First-principles data

Q: What does rVV10 give for trigonal Nb1 S2 Se2 Sn1 (No. 164) (+2.4% biaxial strain parallel to (0001))?
A: The density of states N(E) averaged over approximately EF ± 0.2 eV is 0.451 states/eV per atom, the total energy per atom referenced to zero strain is 10.97 meV/atom and the avg. in-plane stress (+ = tension) is 3.051 GPa.

Q: What does r2SCAN meta-GGA give for cubic Ca1 In3 (No. 225) (remark: doubtful)?
A: The density of states N(E) averaged over approximately EF ± 0.2 eV is 0.530 states/eV per atom and the average electron speed at the Fermi level is 9.587 10⁵ m/s.

Q: What does HSE06 hybrid DFT give for cubic perovskite CaNbO₃?
A: The lowest optical phonon frequency at Γ (imaginary shown as negative) is -82.43 cm^-1.

Task: estimate the HSE06 hybrid DFT result for Cd2HfO4 (C2/m).
Answer: lowest optical phonon frequency at Γ (imaginary shown as negative) 66.13 cm^-1